Pd4Te (P-421c), (110) surface, 15.2 Å film by vdW-DF3-opt1 => density of states within about 0.2 eV of the Fermi level 0.792 states/eV per atom
trigonal MgLaNi2P2(11-20) slab (P-3m1), d_slab = 7.9 Å by HSE => density of states within about 0.2 eV of the Fermi level 0.329 states/eV per atom
Sc2Pd2Ge (C2/c), (110) surface, 9.5 Å film by AM05 => density of states within about 0.2 eV of the Fermi level 0.670 states/eV per atom
orthorhombic Ru3Ga2Al(010) slab (Cmmm), d_slab = 6.3 Å by DFT-LDA => density of states within about 0.2 eV of the Fermi level 1.035 states/eV per atom
La2ScGe2, thin (100)-oriented layer, thickness t ≈ 8 Å (ordered-cell indices), Lu substitution at the outermost La sites by HSE => density of states within about 0.2 eV of the Fermi level 0.609 states/eV per atom
tetragonal YCu2Si2(100) slab (I4/mmm), d_slab = 5.9 Å by r²SCAN => density of states within about 0.2 eV of the Fermi level 0.508 states/eV per atom
rhombohedral V3Mo2(11-20) slab (R-3m), d_slab = 6.3 Å by GGA-PBEsol => density of states within about 0.2 eV of the Fermi level 1.287 states/eV per atom
TiCo2Al2, (100) film, about 11 Å thick, with Ru for the outermost Al by GGA-PBEsol => density of states within about 0.2 eV of the Fermi level 1.034 states/eV per atom, spin polarisation near the Fermi level -11.66 %, largest spin moment on one atom 1.336 μB
VHf2TaC4 (R-3m), (11-20) surface, 6.3 Å film by HLE17 => density of states within about 0.2 eV of the Fermi level 0.413 states/eV per atom
monoclinic NiCu2Al2(010) slab (Cm), d_slab = 7.1 Å by WC (remark: doubtful) => density of states within about 0.2 eV of the Fermi level 0.331 states/eV per atom
tetragonal TlCuF3(100) slab (I4/mcm), d_slab = 5.9 Å by r²SCAN (remark: doubtful) => density of states within about 0.2 eV of the Fermi level 0.236 states/eV per atom
hexagonal Y3NiAl3Ge2(10-10) slab (P-62m), d_slab = 17.9 Å by r²SCAN => density of states within about 0.2 eV of the Fermi level 0.418 states/eV per atom
tetragonal Pd4P(110) slab (I4_1/a), d_slab = 7.2 Å by GGA-PBEsol => density of states within about 0.2 eV of the Fermi level 0.502 states/eV per atom
orthorhombic LaFeSi2 (Cmcm) by BEEF-vdW => density of states within about 0.2 eV of the Fermi level 0.545 states/eV per atom
rhombohedral AuBi2Sb(11-20) slab (R-3m), d_slab = 10.7 Å by rMS-RPBEl (remark: doubtful) => density of states within about 0.2 eV of the Fermi level 0.423 states/eV per atom
Cu3Au-type Pt3In by TM => density of states within about 0.2 eV of the Fermi level 0.766 states/eV per atom, mean Fermi velocity 3.922 10⁵ m/s
tetragonal WMo2O6(100) slab (P4_2/mnm), d_slab = 9.8 Å by r²SCAN => density of states within about 0.2 eV of the Fermi level 0.332 states/eV per atom
Cu4MnTe4 (I-42m), (001) surface, 5.9 Å film by BEEF-vdW => density of states within about 0.2 eV of the Fermi level 0.607 states/eV per atom, spin polarisation near the Fermi level 39.03 %, largest spin moment on one atom 3.615 μB
tetragonal Rh2NiAl3(101) slab (P4/mmm), d_slab = 11.2 Å by HSE => density of states within about 0.2 eV of the Fermi level 0.314 states/eV per atom
Nb2Co, thin (101)-oriented layer, thickness ~10 Å, Mn replacing the outermost Co atoms by GGA-PBEsol => density of states within about 0.2 eV of the Fermi level 1.287 states/eV per atom
YPt4Ge, thin (001)-oriented layer, thickness t ≈ 14 Å (ordered-cell indices), Lu substitution at the outermost Y sites by r²SCAN => density of states within about 0.2 eV of the Fermi level 0.377 states/eV per atom
Si3C (Cmcm), (001) surface, 6.6 Å film by MS-PBEl => density of states within about 0.2 eV of the Fermi level 0.526 states/eV per atom
Ag5Se4 (I4/m), (101) surface, 11.8 Å film by r²SCAN => density of states within about 0.2 eV of the Fermi level 0.360 states/eV per atom
TaWMo, thin (100)-oriented layer, slab thickness of about 13 Å by GGA-PBEsol => density of states within about 0.2 eV of the Fermi level 0.817 states/eV per atom